DFT results

* WTe2 in Pmn21: r2SCAN+rVV10 bandwidth of hyperbolic dispersion 0.00 eV, metric chroma (C*) 4, CIELAB L* 68, a* 1, b* component in CIE L*a*b* color space -4, solar-weighted absorptance of a planar surface 61 %
* As1 Ca1 Cu1 Pd2 in No. 129: r2SCAN+rVV10 bandwidth of hyperbolic dispersion 0.00 eV, metric chroma (C*) 6, CIELAB L* 80, a* -3, b* component in CIE L*a*b* color space 5, minimum plasma frequency over polarization directions 2.74 eV